| Compound | Symmetry | System | Method | Q_Bader(Pt), q = +1 [e] | Q_Bader(Pt), q = 0 [e] |
|---|---|---|---|---|---|
| ordered Ga0.875Al0.125As | F-43m | interstitial platinum atom (Pt_i), an ordered alloy | r2SCAN | -0.78 | -0.82 |